We ran DFT-r2SCAN on the (11-1) surface of RhSbAs (P21/c) and found that its surface formation energy is 1.3 J m-2.